First-principles data

trigonal Nb2LiNaSe4 in P-3m1; r2SCAN shifted to the HSE06 gap; calculated energy difference ΔE (absorption onset minus band gap): 0.62 eV; direct absorption onset at α = 10 μm⁻¹: 1.62 eV; direct absorption coefficient at 589 nm: 37 per μm; η_max of an ideal 0.5 μm thick solar cell (direct transitions only): 15.8 %
monoclinic In3AsP2 in Cc; r2SCAN+rVV10; indium 5s occupation number per atom: 1.0; mean energy of the filled indium 5s states measured from the valence band edge: -5.99 eV; indium 5p occupation number per atom: 1.7; arsenic 4s occupation number per atom: 1.5; mean energy of the filled arsenic 4s states measured from the valence band edge: -10.51 eV; arsenic 4p occupation number per atom: 3.8
monoclinic Bi4In2CaSr2 in C2/m; r2SCAN+rVV10; unscreened plasma frequency: 3.09 eV; Fermi velocity vF (rms): 6.53 ×10⁵ m/s; ρ·λ: 38.0 ×10⁻¹⁶ Ω m²; minimum unscreened plasma frequency: 1.41 eV; maximum Drude plasma frequency: 3.90 eV; figure of merit ρλ along the optimal transport axis: 25.8 ×10⁻¹⁶ Ω m²
Ba4RhAg in C2/c; DFT-r2SCAN; principal component of the electric field gradient at the rhodium site: -9.77 ×10²¹ V/m²; asymmetry parameter η of the Rh EFG tensor: 0.68; principal component of the electric field gradient at the silver site: -1.15 ×10²¹ V/m²; asymmetry parameter η of the Ag EFG tensor: 0.91
monoclinic Pd3AgCl8 in C2/m; r2SCAN+rVV10 shifted to the HSE06 gap; refractive index along the b axis at 589 nm: 1.05; refractive index at 589 nm for light polarized at 22° to a: 1.72; index of refraction at 589 nm for light polarized 47° from the c-axis: 2.04
orthorhombic Sn2PtRh3 in Pmc2_1; DFT-r2SCAN; tin 5p occupation number per atom: 2.5; occupied Sn 5p band centre relative to EF: -4.35 eV
orthorhombic LaBaSi2 in Amm2; DFT-r2SCAN; nearest-neighbour Si–Si distance: 2.48 Å; distance between the nearest lanthanum and silicon atoms: 3.20 Å; distance between the nearest barium and silicon atoms: 3.32 Å
monoclinic C6H4Br2S in P2_1/c; DFT-HSE06; calculated band-gap energy: 3.4 eV
orthorhombic ZnPt2 in Pnma; DFT-r2SCAN; formation enthalpy: -0.4 eV atom⁻¹
monoclinic PdP2 in C2/c; DFT-r2SCAN; electronic band gap at the r2SCAN level without SOC: 0.56 eV; vs lab value: band gap = 0.65 eV
triclinic C7H5KO5S in P-1; DFT-HSE06; calculated smallest direct band-gap energy Eg,dir: 4.70 eV; calculated band gap with SOC: 4.63 eV
monoclinic CuAl2P4O14 in P2_1/c; DFT-r2SCAN; elastic stiffness C11: 183 GPa; elastic stiffness C12: 43.8 GPa; elastic stiffness C13: 29.7 GPa; elastic stiffness C22: 163 GPa; elastic stiffness C23: 28.0 GPa; elastic stiffness C33: 175 GPa
tetragonal Cu2Ba in I4_1/amd; DFT-r2SCAN; electronic density of states at the Fermi level N(EF): 0.46 per eV per atom
triclinic WNb2NaO8 in P-1; r2SCAN+U; net magnetic moment μ: 0.0 Bohr magnetons per atom
orthorhombic Ir4CrV3 in Cmmm; DFT-r2SCAN; Im ε_inter at ħω = 3 eV: 32; Im ε_inter at ħω = 5 eV: 11
monoclinic Au9Pt3La in C2/m; DFT-r2SCAN; formation enthalpy: -0.3 eV atom⁻¹